Bis(ethylcyclopentadienyl)manganese adsorbed on amorphous Si₃N₄, surface groups: 4.3 NH₂/nm² + 4.3 NH/nm² (simulation cell cross-section 1.16 nm²) was studied in r2SCAN+rVV10 (remark: crowded by its periodic images; includes a change of spin, on which the methods differ by about 1 eV; one patch of a glass that a learned potential made; the slab has a lower form), where its shortest distance from the molecule's C to the surface's H equals 2.23 Å and its net Bader charge of the adsorbed molecule equals -0.01 e. Dimethylbis(methylcyclopentadienyl)hafnium adsorbed on amorphous MoO₃ with 4.1 OH/nm² (model of the native oxide on Mo) (simulation cell cross-section 1.46 nm²) was studied in r2SCAN+rVV10 (remark: one patch of a glass that a learned potential made), where its shortest distance from the molecule's C to the surface's H equals 2.36 Å and its net Bader charge of the adsorbed molecule equals 0.14 e. Tricarbonyl(2,3-dimethylbutadiene)ruthenium adsorbed on O-terminated TiN(111) with 1 ML O on the sites of the next N layer and H on 1/3 of the O atoms (simulation cell cross-section 0.93 nm²) was studied in r2SCAN+rVV10, where its shortest distance from the molecule's C to the surface's H equals 2.24 Å and its net Bader charge of the adsorbed molecule equals 0.03 e.